DFT results

PET-OMAD-S (machine-learned potential) run on Nb2 S8 Sn1 W1 [C2/m] finished: formation energy per atom = -0.76 eV per atom